First-principles data

Formula  Symmetry  Case  Theory  Remark  Result
2H-MoSe2  P63/mmc  Ga on Mo's site, with the pure elements as reservoirs  HSE06  a hybrid suits this metal reservoir poorly; not checked against measurements  formation energy with Fermi level in mid gap 3.81 eV; most stable charge with Fermi level in mid gap -1 e; formation energy with Fermi level at valence band top (charge 0) 3.99 eV; formation energy with Fermi level at valence band top (charge -1) 4.52 eV; formation energy with Fermi level at valence band top (charge -2) 5.50 eV
rutile TiO2  P42/mnm  Cl on O's site, with the pure elements as reservoirs  rev-vdW-DF2 with HSE06 band edges  not converged with the cell's size; not checked against measurements  formation energy with Fermi level in mid gap 2.43 eV; most stable charge with Fermi level in mid gap 1 e
c-silicon  -  Cl_Si, atoms exchanged with reservoirs of the pure elements  r²SCAN with HSE06 band edges  not checked against measurements  formation energy with Fermi level in mid gap 2.48 eV; most stable charge with Fermi level in mid gap 1 e
HfZrO4  P-1  B on Hf's site, an ordered alloy, with the pure elements as reservoirs  r²SCAN with HSE06 band edges  not checked against measurements  formation energy with Fermi level in mid gap 5.71 eV; most stable charge with Fermi level in mid gap -1 e